First-principles data

CsKSr<sub>2</sub>STe<sub>2</sub> [Cm] by DFT-HSE06 (remark: doubtful: the cell and its end members may not have kept one structure) -> E<sub>mix</sub> (ref. Cs<sub>2</sub>Sr<sub>2</sub>STe<sub>2</sub> and K<sub>2</sub>Sr<sub>2</sub>STe<sub>2</sub>, both C2/m) 13.83 meV/atom